First-principles data

a free-standing (010) film of 7 cation layers cut from monoclinic (P21/c) ZrO2, bare / r2SCAN+rVV10 (remark: not checked against measurements) / cation layer 1 effective coordination number (layers numbered from the surface, mean of top and bottom): 5.2 / cation layer 2 effective coordination number (layers numbered from the surface, mean of top and bottom): 6.5 / cation layer 3 effective coordination number (layers numbered from the surface, mean of top and bottom): 6.6 / cation layer 4 effective coordination number (layers numbered from the surface, mean of top and bottom): 6.8
isolated slab with 6 metal-atom layers built from bulk P42/nmc HfO$_2$ in the (110) orientation, Miller indices referred to a 3.6 × 3.6 × 5.2 Å cell, 1 HCl adsorbed per 26 Å² surface cell on each side / r2SCAN+rVV10 (remark: not checked against measurements; the film left that phase as it relaxed, and what it became depends on the search) / cation layer 1 effective coordination number (layers numbered from the surface, mean of top and bottom): 5.4 / cation layer 2 effective coordination number (layers numbered from the surface, mean of top and bottom): 6.6 / cation layer 3 effective coordination number (layers numbered from the surface, mean of top and bottom): 6.7